DFT results

Task: estimate the PBE+D4 result for a thin (100)-oriented layer of Al3 As1 N2 (thickness ≈ 10 Å, indices referred to the ordered cell).
Answer: theoretical electronic band gap 1.33 eV

Task: estimate the DFT-PBE result for the (100) surface of Ta5Nb (P2/m) (11.3 Å film).
Answer: workfunction 3.45 eV

Q: What does RPBE give for a Pb-for-Na substitution (11-fold site) in Na3As-type sodium antimonide (substitution level 1/18)?
A: The net spin magnetisation per cell is 1 Bohr magnetons and the maximum local spin moment is 0.121 Bohr magnetons.

Task: estimate the MACE-MPA-0 (machine-learned potential) result for a neutral Te vacancy in chalcopyrite LiInTe2 (I-42d) (32-atom cell, from the pure elements).
Answer: ΔE_f 1.97 eV

Task: estimate the HSE06+D3(BJ)-ATM result for trigonal ordered MgSn₀.₇₅Si₀.₂₅N₂ (P3m1).
Answer: theoretical electronic band gap 0.97 eV

Q: What does DFT-PBEsol give for B substituting for C (next to 6 Ta) in TiTa3Al2C2 (P3m1) (1 in 8)?
A: The ΔE_sub is 0.35 eV.

Task: estimate the DFT (r2SCAN) result for a B-for-Si substitution (site 2 of 2) in tetragonal ordered Ge₀.₅Si₂.₅N₄ (I4̄) (substitution level 1/20).
Answer: theoretical widest DOS gap near the Fermi level E_F 4.064 eV and theoretical energy separation between the highest filled and lowest empty states 0.000 eV

Q: What does DFT-PBEsol give for orthorhombic Ge1 Hf1 Ni1 Si1 (1 0 0) (Pmn2₁) (thickness t = 7.8 Å)?
A: The γ_surf is 1.43 J m⁻².

Task: estimate the SevenNet-l3i5 (machine-learned potential) result for hexagonal Li1 Sn1 Sr1 (P6₃/mmc).
Answer: formation enthalpy -0.55 eV per atom

Task: estimate the DFT-PBE result for cubic Cu3 Pt1 (1 1 1) (Pm3̄m) (thickness t = 6.4 Å) (remark: doubtful: it includes the strain energy of another functional's geometry).
Answer: γ_surf 1.32 J m⁻²

Task: estimate the HSE06@PBE result for monoclinic ordered In₀.₂₅Ga₀.₂₅Al₀.₅P (0 1 0) (Cm) (thickness t = 9.9 Å).
Answer: electron affinity (EA) 4.14 eV

Task: estimate the DFT-PBEsol result for a Hf-for-La substitution in CaCu5-type LaCu₅ (P6/mmm) (25% Hf doping).
Answer: density of states within about 0.4 eV of the Fermi energy 0.599 states/eV per atom

As measured, LaAlO3 (perovskite, R-3c) has a static permittivity of 23 (ceramic, at microwave frequency).
Q: What does DFT-PBEsol give for orthorhombic LAO (Imma)?
A: The static k value is 26.3.

Q: What does WC give for a B-for-C substitution in Mo₂GaC MAX phase (P6₃/mmc) ((0001) biaxial strain ε_∥ = -0.75% (ordered-cell indexing), 25% B)?
A: The density of states within about 0.4 eV of the Fermi energy is 0.571 states/eV per atom.

Q: What does PBEsol+D3(BJ) give for a neutral vacancy on the Te sublattice (site 1 of 6) in a sheet of Bi3 Sb1 Te6 (20-site supercell, all Δμ = 0 relative to the elemental phases) (remark: doubtful: it includes the strain energy of another functional's geometry)?
A: The ΔE_f is 1.43 eV.

Task: estimate the SCAN result for In4PSb2As (Pm) (remark: doubtful: it includes the strain energy of another functional's geometry).
Answer: formation enthalpy -0.23 eV per atom

Task: estimate the PET-OMat-S (machine-learned potential) result for monoclinic Ge3 Pt1 Si1 Ta2 W1 (Pm).
Answer: G_H 28.08 GPa, Hill Young's modulus E_H 79.70 GPa and maximum phonon frequency at Γ (simulation cell) 386.8 cm⁻¹

Task: estimate the DFT-PBEsol result for orthorhombic Ir1 Si2 Ta1 (Pmn2₁) (remark: doubtful: it includes the strain energy of another functional's geometry).
Answer: formation enthalpy -0.45 eV per atom

Task: estimate the r²SCAN+D3(BJ) result for chalcopyrite BeSnP₂ (1 1 0) (thickness t = 7.6 Å).
Answer: γ_surf 1.16 J m⁻²

Q: What does DFT-PBEsol give for In6Sn (C2/m)?
A: The volume is 25.8 Å^3/atom.

Q: What does optB86b-vdW give for triclinic Ge1 N4 O2 Si2 Ti1 (P1)?
A: The formation enthalpy is -1.48 eV per atom.

Q: What does DFT-PBE give for Hg substituting for Al in AlInGa2O6 (R3) (1 in 4) (remark: doubtful: it includes the strain energy of another functional's geometry)?
A: The ΔE_sub is 9.03 eV.

Task: estimate the DFT (r2SCAN) result for monoclinic ordered Cd₀.₆Zn₀.₃Hg₀.₁Se₀.₂Te₀.₈ (C2).
Answer: ρ_calc 5.860 g/cc, average nearest-neighbor distance 2.692 Å, lattice parameter along the a axis 6.341 Å, unit-cell parameter b 31.73 Å, cell length c 6.337 Å and lattice angle β of the conventional cell 90.00 °

Q: What does DFT-PBEsol give for orthorhombic C1 N2 Nb3 (0 1 0) (Amm2) (thickness t = 13.7 Å)?
A: The γ_surf is 3.39 J m⁻².